{"formula": "single adsorbed tantalum atom on (111)-oriented gold strained 3% in biaxial tension", "xc": "r2SCAN+rVV10", "remark": "a lower site may have been missed", "shortest adatom–Au bond length at the saddle point of the hop with the lowest activation energy [angstrom]": 2.48, "height h at the TS of the most favorable hop, above the top atom of the clean surface [angstrom]": 1.47, "atoms-in-molecules (AIM) charge at the saddle point of the minimum-barrier hop [e]": 1.34, "abs(ms) of the adatom from Hirshfeld partitioning, saddle point of the lowest-barrier hop [μB]": 0.95}